HSE06 hybrid DFT run on pseudobrookite-type Ti2FeO5, (001) facet, FeO-terminated, with O beneath, from the bulk band edges finished: EA = 2.24 eV
r2SCAN meta-GGA run on NiTiP in Pnma, No. 62, (001) facet, Ti-terminated, with P beneath finished: specific surface energy = 2.33 J/m2